Q: What does HISS give for V_O with added F near the a-ZrO2/a-Al2O3 interface (0.1 Å into the a-Al2O3 from interface 1) (remark: one site in one model; the defect moves or rebonds away from this site; includes a wider rearrangement of the stack; involves a charge at which the stack's own anions bond to each other; the same calculation in HSE06 missed its lab check)?
A: The +3/+1 trap level above the valence band edge of amorphous ZrO2 is 1.07 eV.